formula; space group; system; theory; remark; result
TiNbSi4; No. 22; -; BEEF-vdW; -; average volume per atom 14 Å³/atom
CdSiF6; No. 148; -1% biaxial strain in the (10-10) plane; vdW-DF3-opt1; -; calculated VBM–CBM gap 5.0 eV
InAlPAs; R3m; at 3 GPa; DFT (PBEsol); -; average volume per atom 23 Å³/atom
Ti5Te; No. 65; -; r2SCAN meta-GGA; -; "density of states within about 0.2 eV of the Fermi energy 1.156 states/eV per atom; shear modulus (VRH average) 44.71 GPa; Hill-averaged Young's modulus 118.8 GPa; isotropic Poisson ratio (VRH) 0.328; polycrystalline longitudinal sound velocity 5.518 km s⁻¹; polycrystalline transverse sound velocity 2.790 km s⁻¹"
chromous sulfide; No. 194; -; DFT (PBEsol); "not the ground state; without LO-TO splitting"; highest optical phonon frequency at Γ 327 cm-1
Ba2Al3GaO8; No. 1; -; DFT (PBEsol); -; average electron effective mass 0.41 mₑ
Rh3Cd; No. 194; -; HSE06 hybrid DFT; doubtful; density of states within about 0.2 eV of the Fermi energy 0.560 states/eV per atom
ordered Ba2Sb0.5P0.5; No. 123; -; HSE06 hybrid DFT; without LO-TO splitting; highest optical phonon frequency at Γ 190 cm-1
Mg2BC2; No. 139; -; HSE06 hybrid DFT; -; density of states within about 0.2 eV of the Fermi energy 0.162 states/eV per atom
CrTiHfN3; No. 44; -; r2SCAN meta-GGA; -; net magnetic moment μ 0.4 μB per atom
Zr5TiN6; No. 187; -; PBEsol+DMFT; -; "largest long-lived d-shell local moment in the paramagnetic state 0.044 μ_B; maximum instantaneous local moment of a d shell 1.396 μ_B; quasiparticle mass enhancement 1.036"
NaInSTe; No. 9; -; DFT (PBEsol); -; "shear modulus (VRH average) 6.39 GPa; Hill-averaged Young's modulus 17.53 GPa; isotropic Poisson ratio (VRH) 0.371; polycrystalline longitudinal sound velocity 2.802 km s⁻¹; polycrystalline transverse sound velocity 1.270 km s⁻¹"
CaCoSn; No. 129; -; r2SCAN meta-GGA; -; "ρ 5.204 g/cm3; avg. NN distance rNN 2.778 Å; unit cell dimension a 4.539 Å; c-axis lattice parameter 6.745 Å; mean distance between the cobalt site and the 4 closest atoms 2.626 Å"
MgB2GeN4; I-42m; -1.2% uniaxial strain along [100]; rev-vdW-DF2; -; average volume per atom 9 Å³/atom
Ca2Ga3; No. 71; -; HSE06 hybrid DFT; without LO-TO splitting; highest optical phonon frequency at Γ 207 cm-1
Ti4MoWAl6; C2/m; +0.8% uniaxial strain along [010]; DFT (PBEsol); -; "density of states within about 0.4 eV of the Fermi energy 0.602 states/eV per atom; elastic strain energy 0.356 meV atom⁻¹; applied uniaxial stress (σ > 0 for tension) 1.257 GPa"
Ba2AuP; R3m; -; r2SCAN meta-GGA; -; calculated VBM–CBM gap 1.0 eV
ordered K2S0.5Se0.5; No. 166; -; r2SCAN meta-GGA; doubtful; orientationally averaged effective hole mass (harmonic average) 3.313 mₑ
ordered Zn0.25Cd0.75S; No. 186; -; r2SCAN meta-GGA; -; "highest zone-center phonon frequency of the computed cell 313.4 cm-1; excess enthalpy over a mechanical mixture of P63mc CdS and P63mc ZnS 7.325 meV atom⁻¹"
Fe2Ta2TeSe5; Pm; -; r2SCAN+D3(BJ); not the ground state; "ρ 7.193 g/cm3; avg. NN distance rNN 2.495 Å; unit cell dimension a 7.123 Å; b-axis lattice constant 3.547 Å; c-axis lattice parameter 9.591 Å; conventional unit-cell parameter β 108.4 degrees"
Li6SbO5I; F-43m; -; WC; -; average volume per atom 13 Å³/atom
K2MgPbTe4; No. 121; -; DFT (PBEsol); -; minimum optical phonon frequency ω_min at the Γ point (imaginary modes negative) 29.42 cm-1
Nb2O2I3Br; No. 1; -; r2SCAN+D3(BJ); -; I–neighbour distance averaged over the 2 closest atoms 2.852 Å
YSc2In3N6; No. 156; -; PET-OMat-S (machine-learned potential); -; "shear modulus (VRH average) 94.98 GPa; Hill-averaged Young's modulus 239.2 GPa; second-order elastic constant C11 321.7 GPa; second-order elastic constant C12 102.7 GPa; second-order elastic constant C13 82.87 GPa; second-order elastic constant C33 312.1 GPa"